According to optB86b-vdW, 2L BN (parallel stacking, Ab Bc → Ab Ca sliding) (at +2% biaxial strain, sites lettered from the bottom, anions in capitals) (remark: not checked against measurements) has a peak shear stress between the layers of 287 MPa.
At the r2SCAN on HSE06 geometries level, the As_N–B_Ga center in α-GaN (charge +1, spin 1/2, about Cs symmetry, nucleus: N with 4 Ga at 1.93 to 1.96 Å, 3.38 Å from the atom with the most spin, mean of 2 alike) (remark: in a test radical the isotropic part was over 25% off the all-electron value) shows an isotropic hyperfine parameter A_iso of ¹⁴N of 4.94 MHz and a ¹⁴N anisotropic hyperfine constant b (A∥ = a + 2b) of 2.12 MHz.
According to r2SCAN, Mnᵢ in alpha-Si₃N₄ has a Q_Bader(Mn), q = -3 of -0.08 e.
According to LAK on r2SCAN geometries, an O atom (bonded to 1 In and 3 Zn; 3.55 Å from the defect) at an O vacancy holding one H (charge +1; as H on metal; the missing O was bonded to 4 Zn; nearest metals Zn at 1.9 Å, Zn at 1.9 Å, Zn at 2.0 Å, Zn at 2.5 Å and Zn at 3.5 Å) in amorphous InZnO_x (In/Zn = 1/2) (remark: such values missed their lab check; a learned potential made the glass) has a ¹⁷O QCC (C_Q) of 3.17 MHz.
At the r2SCAN level, Si-site W at the Si-core 30° partial (Shockley type, basal plane) in SiC (space group P6₃mc, No. 186) (4H polytype, Burgers vector 1/3⟨1-100⟩, line along ⟨11-20⟩, glide plane (0001), core structure: glide set, with its core atoms paired along the line, one defect per 12.3 Å of line) shows a distance between tungsten and its closest atom in the bulk, charge +1 of 1.98 Å, a Lowdin charge of W, bulk defect in charge state +1 of 1.18 e and a Hirshfeld magnetic moment of W in the bulk in charge state +1 of 0.67 μ_B.
At the r2SCAN level, Cᵢ in monoclinic HfO₂ (space group P2₁/c, No. 14) shows a Q_Bader(C), q = -2 of -0.97 e.
At the harmonic transition-state theory on r2SCAN+rVV10//rev-vdW-DF2 level, the reaction Rh(EtCp)(chd)* → Rh(cyclo[C(CHCH3)CHCHCHCH])(chd)* + H* on Rh(111) precovered with 5.7 NH per nm² (1.57 nm² cell, chd: 1,3-cyclohexadiene) (remark: the same calculation in rev-vdW-DF2 missed its lab check on clean surfaces' barriers; the barrier may be too high, as the path starts above the reactants' lowest state; the slab's lower magnetic state isn't used; may be too fast, as any rise to the separated fragments isn't counted) shows a log10 k_f(200 °C) in s⁻¹ of 4.1, a log10 k_f(300 °C) in s⁻¹ of 5.7 and a log10 k_f(400 °C) in s⁻¹ of 6.8.
At the HSE06 level, Ir_Zr in monoclinic ZrO₂ (space group P2₁/c, No. 14) (net spin 0 μB at charge -1 and 1 μB at charge -2) (remark: a lower electronic state was found; one charge is never the lowest (negative U); the host also self-traps holes; such energies were too low in their lab check) shows a classical (Franck-Condon) emission energy for radiative hole capture at charge -2 of 1.46 eV.
At the r2SCAN level, Hf migration by the vacancy mechanism in Ti5Si3 (space group P63/mcm) (on Ti's site, paired with a vacancy of Ti) (remark: a structure wasn't relaxed in its final electronic state) shows a magnetic moment of Hf at the transition state of 0.29 μ_B, a saddle-point relaxation volume of 5.6 Å³, a minimum Hf-Si distance at the transition state of 2.62 Å and a minimum Hf-Ti distance at the transition state of 2.73 Å.
At the LAK on r2SCAN geometries level, an In atom (bonded to 6 O; 3.92 Å from the defect) at interstitial H (charge -1; as H on metal; nearest metals Ga at 1.5 Å, Ga at 1.7 Å, Ga at 2.9 Å, In at 3.0 Å and In at 3.3 Å) in amorphous InGaO_x (In/Ga = 1/1) (remark: such values missed their lab check, which had only other elements; a learned potential made the glass; usually not the lowest form at this charge) shows a ¹¹⁵In nuclear quadrupole coupling constant (C_Q) of 154 MHz.
According to r2SCAN on HSE06 geometries, Co on Al's site in α-Al2O3 (space group R-3c) (charge +1, spin 1/2, about C3 symmetry, nucleus: Co with 6 O at 1.86 to 1.90 Å, part of the defect and with the most spin) (remark: not checked against measurements) has a C_Q(⁵⁹Co) of 129 MHz.
According to PBEsol on HSE06 geometries, the P_Ge–Y_Ge center in α-quartz GeO₂ (space group P3₁21, No. 152) (charge +1, spin 1/2, about C1 symmetry, nucleus: Ge with 4 O at 1.73 to 1.81 Å, 1.81 Å from the atom with the most spin) (remark: a lower, rearranged state exists; the isotropic part lacks core polarization) has an isotropic component of the germanium-73 hyperfine tensor of 18.7 MHz and a uniaxial part (A∥ − A_iso)/2 of the Ge-73 hyperfine tensor of 0.30 MHz.
At the HSE06 ΔSCF on r2SCAN+rVV10 geometries level, a surface Al atom (bonded to H and 3 N; 0.1 Å above the adsorbate-free surface's top heavy atom) beside reacted SiH3(NMe2) (split into C2H8NSi (on Al and N) and H (on Al)) on bare AlN(10-10) (coverage 1.08 per nm²) (remark: its lab check passed, but had no case like this; its calibration, in a metal, may not carry over; other products may be lower) shows an Al 2p3/2 core-level binding energy (CLBE, from the surface's pre-adsorption vacuum level, aligned to one measured peak) of 77.93 eV.
According to PBEsol, the band of the antisymmetric La-O stretch of O bonded to three La and Mo (mixed with the bend of OH bonded to three La; skeletal bend at Mo bonded to Cl and four O; one mode per cell) at the reacting site after the step O-H* + MoO2Cl2 → O-MoO2Cl* + HCl on hexagonal La₂O₃(0001) hydroxylated to 10.0 OH groups per nm² (1.2 nm² cell) (remark: one of several forms of this termination; the product may have lower forms) has an avg. bond length (stretching bonds) of 2.586 Å.
At the binary-encounter-Bethe (BEB) theory on G0W0 levels//ωB97X-D3(BJ) level, gaseous Ti(OMe)4(SMe2) (name: (dimethyl sulfide)tetramethoxotitanium) (remark: not checked against measurements) shows a Maxwellian-averaged ionization rate coefficient at an electron temperature of 2 eV of 9.2e-16 m³/s, a Maxwellian-averaged ionization rate coefficient at an electron temperature of 3 eV of 7.2e-15 m³/s, a Maxwellian-averaged ionization rate coefficient at an electron temperature of 5 eV of 4.6e-14 m³/s and a Maxwellian-averaged ionization rate coefficient at an electron temperature of 10 eV of 2.4e-13 m³/s.
According to transition-state theory on PBEsol, an isolated Co adatom on Ta(110) with 25% Mn in the top layer (remark: not checked against measurements; the adatom is partly embedded, or the surface buckles under it; functionals disagree on its spin; the clean slab's structure differs between functionals; the added element's arrangement is assumed) has a hop frequency per pathway in the easiest direction at 25 °C of 1.7e-06 s⁻¹, a hop frequency per pathway in the easiest direction at 100 °C of 0.0091 s⁻¹, a hop frequency per pathway in the easiest direction at 250 °C of 160 s⁻¹ and a hop frequency per pathway in the easiest direction at 400 °C of 35000 s⁻¹.